First-principles data

rVV10 gives rhombohedral NbS₂ (niobium(IV) sulfide) (space group R3̄m) (biaxially strained by +1.2% in the (0001) plane) an electronic density of states near the Fermi level (within about 0.2 eV) of 0.703 states/eV per atom, an average Fermi velocity of 3.885 10⁵ m/s, an energy relative to the unstrained structure of 3.076 meV per atom and an average in-plane stress (tensile positive) of 1.933 GPa.

r²SCAN+D3(BJ) gives trigonal TiMo₂S₂Se₄ (space group P3m1) ([11̄00] axis strained uniaxially by -2%) an electronic density of states near the Fermi level (within about 0.2 eV) of 0.225 states/eV per atom, an energy relative to the unstrained structure of 4.343 meV per atom and a stress along the uniaxial loading direction (positive for tension) of -3.337 GPa.

LAK gives trigonal YSc₂S₃ (space group P3̄m1) ([112̄0] axis strained uniaxially by -3%) an electronic density of states near the Fermi level (within about 0.2 eV) of 0.458 states/eV per atom.

DFT-LDA gives tetragonal FeRu₆Sb (space group P4/mmm) (using the FeNi₆Sb cell parameters) an electronic density of states near the Fermi level (within about 0.2 eV) of 0.792 states/eV per atom.